With r2SCAN+rVV10, we obtain for FeMn₃S₆ (space group P1) a formation enthalpy of -0.7 eV atom⁻¹.
Calculations on LaAg3Sn2 (space group P6/mmm) with r2SCAN+rVV10 yield a formation enthalpy of -0.2 eV atom⁻¹.
With r2SCAN+rVV10, we obtain for Hf6NiGa2 (space group P-62m) a formation enthalpy of -0.4 eV atom⁻¹.
With r2SCAN meta-GGA, we obtain for PtGeSb (space group Pbca) a formation enthalpy of -0.5 eV atom⁻¹.
With r2SCAN meta-GGA, we obtain for okayamalite (Ca₂SiB₂O₇) a formation enthalpy of -3.1 eV atom⁻¹.
Calculations on Pt₁₅Mg (space group Im-3m) (ISPIN = 1) with r2SCAN meta-GGA yield a formation enthalpy of -0.2 eV atom⁻¹.
With r2SCAN meta-GGA, we obtain for TiPrKO₄ (space group P-42₁m) a formation enthalpy of -3.2 eV atom⁻¹.
Calculations on GaFe₃B (space group C2/m) with r2SCAN meta-GGA yield a formation enthalpy of -0.1 eV atom⁻¹.
With HSE06 hybrid DFT, we obtain for NiLiSbO₄ (space group P4₁22) a formation enthalpy of -1.7 eV atom⁻¹.
With HSE06 hybrid DFT, we obtain for Al₆C₃N₂ (space group R-3m) a formation enthalpy of -0.6 eV atom⁻¹.
Calculations on GaSc₃O₆ (space group Ia-3) with DFT (PBEsol) yield a formation enthalpy of -3.2 eV atom⁻¹.
With r2SCAN meta-GGA, we obtain for Ga₂Co₃Gd (space group P6/mmm) a formation enthalpy of -0.3 eV atom⁻¹.
Calculations on Ba8CoNb7O28 (space group Cm) with r2SCAN meta-GGA yield a formation enthalpy of -2.9 eV atom⁻¹.
With r2SCAN meta-GGA, we obtain for Ga₄Pd₆Ra (space group P-6m2) a formation enthalpy of -0.6 eV atom⁻¹.
With r2SCAN+rVV10, we obtain for MgPbF₆ (space group R-3) a formation enthalpy of -2.8 eV atom⁻¹.
With r2SCANh, we obtain for Ag₈HoLa₇O₁₆ (space group P-1) a formation enthalpy of -2.4 eV atom⁻¹.
With r2SCAN+rVV10, we obtain for Cr₃Zn₃O₈ (space group R-3m) a formation enthalpy of -2.1 eV atom⁻¹.
Calculations on In₂PdSr (space group Cmcm) with r2SCAN meta-GGA yield a formation enthalpy of -0.7 eV atom⁻¹.
Calculations on Os₂Mg₃Nd₄ (space group P2/m) with r2SCAN meta-GGA yield a formation enthalpy of -0.1 eV atom⁻¹.
Calculations on AlNi₆Co (space group P4/mmm) with r2SCAN meta-GGA yield a formation enthalpy of -0.2 eV atom⁻¹.
Calculations on Ca₂₃Ge₄SbO₃₂ (space group Amm2) with HSE06 hybrid DFT yield a formation enthalpy of -2.7 eV atom⁻¹.
With HSEsol, we obtain for chalcopyrite copper indium telluride a formation enthalpy of -0.4 eV atom⁻¹. Experiment gives it a formation enthalpy of -107.1 kJ/mol.
Calculations on Ti₇AlN₈ (space group Fm-3m) with DFT (PBEsol) yield a formation enthalpy of -1.8 eV atom⁻¹.
Calculations on Rb2Al2Sb2O7 (space group P-3m1) with r2SCAN+rVV10 yield a formation enthalpy of -2.4 eV atom⁻¹.